DFT results

α-cristobalite SiO2(101) surface with 4.9 single silanols/nm², etch step (*O)3Sn(OH) + HF(g) → (*O)3SnF + H2O(g) (HF replacing OH; Sn in place of the reacting Si atom), cell area 1.63 nm² by r²SCAN+rVV10 (remark: not checked against measurements; a lower adsorbed state, with the proton already passed, may exist) => adsorption energy E_ads before reaction (negative = exothermic) -0.65 eV
Si(001)-(2×1):Cl at an in-plane strain of −1.5%, reaction SiCl2(g) + Cl* → SiCl3* (insertion in a surface bond) at a surface Si atom, 2.29 nm² supercell by rev-vdW-DF2//r²SCAN+rVV10 (remark: not checked against measurements) => E_ads before reaction (negative = bound) -0.26 eV, reaction energy ΔE, separated reactants → product -1.20 eV